We ran MACE-MPA-0+D3(BJ) (machine-learned potential) on ZrHfGe2O8 (I-4m2) and found that its bulk modulus is 204 GPa.

We ran PET-MAD-S 1.6+D3(BJ) (machine-learned potential) on ordered SnS1.75Se0.25 (Pm) and found that its bulk modulus is 39 GPa.

We ran PET-OMAD-S (machine-learned potential) on Sc4AlInN6 (Cm) and found that its bulk modulus is 202 GPa.

When AlCuSSe (Cc) is calculated with PET-OMAD-S+D3(BJ) (machine-learned potential), the bulk modulus is 85 GPa.

When ordered Sn0.25Si0.25Ge0.5 (Cm) is calculated with r2SCAN, the bulk modulus is 68 GPa.

We ran PBEsol on Ga2NaKTe4 (I422) and found that its bulk modulus is 23 GPa.

When GaAl3Ag4O8 (R-3m) is calculated with PBEsol, the bulk modulus is 168 GPa.

We ran PET-OMat-S (machine-learned potential) on ZrHfCo4Si4 (P4/mmm) and found that its bulk modulus is 179 GPa.

We ran MACE-MPA-0 (machine-learned potential) on PdPtTi2Si2 (Pmn2_1) and found that its bulk modulus is 178 GPa.

We ran PBE on ordered Mg0.25Zn0.75O (P-43m) and found that its bulk modulus is 126 GPa.

We ran PBEsol on Si3SnC2 (P321) and found that its bulk modulus is 137 GPa.

We ran PBEsol on Ni4LuY3Sb4 (P-43m) and found that its bulk modulus is 103 GPa.

We ran vdW-DF2 on PbSn3S4 (Pm-3m) and found that its bulk modulus is 43 GPa.

When ordered In0.5Ga0.5Sb (P3m1) is calculated with PBEsol, the bulk modulus is 47 GPa.

We ran PET-OMat-S (machine-learned potential) on Al2B2PN3 (P3m1) and found that its bulk modulus is 190 GPa.

When phenacite-type Ge3N4 is calculated with PET-OMat-S+D3(BJ) (machine-learned potential), the bulk modulus is 179 GPa. In the lab, Ge3N4 (P63/m) shows a bulk modulus of 218 GPa (β).